{"formula": "one HCl molecule on free-standing monolayer h-BN with a ten-atom, two-ring pore whose 8 edge atoms are each terminated by one H", "case": "relaxed defect not equivalent on both faces, the upper face chosen by convention", "xc": "rev-vdW-DF2 on r2SCAN+rVV10 geometries", "remark": "r2SCAN+rVV10 missed its lab check on the few such cases measured; partly strain, at r2SCAN+rVV10's lattice constant", "barrier to pass through the sheet from its deepest physisorption well [eV]": 0.36}